Task: estimate the r2SCAN meta-GGA result for the (013) surface plane of orthorhombic CrAl₂ intermetallic (Pnma) (terminated by CrAl₂ over CrAl₂).
Answer: atom-projected moment m of the Cr atoms closest to the surface 3.36 Bohr magnetons

Q: What does r2SCAN meta-GGA give for the (001) surface plane of orthorhombic ZrMnP (zirconium manganese phosphide) (Pnma) (terminated by Mn over P)?
A: The atom-projected moment m of the Mn atoms closest to the surface is 4.03 Bohr magnetons.

Q: What does r2SCAN meta-GGA give for the (112) surface plane of tetragonal NiPt intermetallic (I4₁/amd) (terminated by NiPt over NiPt)?
A: The atom-projected moment m of the Pt atoms closest to the surface is 0.36 Bohr magnetons and the atom-projected moment m of the Ni atoms closest to the surface is 1.05 Bohr magnetons.

Task: estimate the r2SCAN meta-GGA result for the (112̄0) surface plane of trigonal ZnMnS₂ (zinc manganese sulfide) (P3m1) (terminated by ZnMnS₂ over ZnMnS₂).
Answer: atom-projected moment m of the Mn atoms closest to the surface 4.09 Bohr magnetons

Q: What does r2SCAN meta-GGA give for the (010) surface plane of triclinic CuCr₂O₆ (copper chromium oxide) (P1̄) (terminated by half a layer of Cu over O)?
A: The atom-projected moment m of the Cu atoms closest to the surface is 0.32 Bohr magnetons and the atom-projected moment m of the Cr atoms closest to the surface is 0.72 Bohr magnetons.

Task: estimate the r2SCAN meta-GGA result for the (010) surface plane of orthorhombic BaCuF₄ (barium copper fluoride) (Cmc2₁) (terminated by F over F and Ba).
Answer: atom-projected moment m of the Cu atoms closest to the surface 0.73 Bohr magnetons

Q: What does r2SCAN meta-GGA give for the (010) surface plane of orthorhombic RuIrO₄ (ruthenium iridium oxide) (Cmmm) (terminated by O over RuIrO₂)?
A: The atom-projected moment m of the Ru atoms closest to the surface is 0.97 Bohr magnetons.

Task: estimate the r²SCAN+U result for the (102̄) surface plane of monoclinic CaWF₅ (calcium tungsten fluoride) (C2/c) (terminated by F over CaWF₃).
Answer: atom-projected moment m of the W atoms closest to the surface 1.34 Bohr magnetons